Computed values

At the rVV10 level, Mo2TiS3Se3 (R3) (at the lattice parameters of Zr2TiS3Se3) (remark: without LO-TO splitting) shows a highest Γ-point phonon frequency of 274 1/cm.
At the DFT-PBEsol level, cubic CaZrO3 (Pm-3m) (remark: without LO-TO splitting) shows a highest Γ-point phonon frequency of 612 1/cm.
At the DFT-PBEsol level, MoAgCu2 (Pmm2) (remark: without LO-TO splitting) shows a highest Γ-point phonon frequency of 241 1/cm.
At the WC level, CdMgTe2 (P4/mmm) (remark: without LO-TO splitting) shows a highest Γ-point phonon frequency of 171 1/cm.
At the DFT-HSE06 level, TaNbGe (Fmmm) (remark: without LO-TO splitting) shows a highest Γ-point phonon frequency of 309 1/cm.
At the optB86b-vdW level, L12 Pt3In (remark: without LO-TO splitting) shows a highest Γ-point phonon frequency of 182 1/cm.
At the DFT-r2SCAN level, Ca3Sn2PbSe6 (C2/m) (remark: without LO-TO splitting) shows a highest Γ-point phonon frequency of 177 1/cm.
At the DFT-PBEsol level, La2W4SiGe3C2 (I4mm) (+1.6% strain along the [110] axis, no transverse cell relaxation) (remark: without LO-TO splitting) shows a highest Γ-point phonon frequency of 742 1/cm.